Calculated properties

crystal & system & theory & remark & energy of the transition state relative to the gas-phase reactant [eV] \\
\hline
the reaction Rh(MeCp)(chd)* → Rh(MeCp)* + chd* on Rh(211) precovered with 7.9 O per nm² & 1.78 nm² cell, chd: 1,3-cyclohexadiene & r2SCAN+rVV10//rev-vdW-DF2 & the same calculation in rev-vdW-DF2 missed its lab check on clean surfaces' barriers; the barrier may be too high, as the path starts above the reactants' lowest state; the surface itself rearranges; the layer rearranges into a higher form than its reference, and a lower one may exist; the slab's lower magnetic state isn't used & -0.95 \\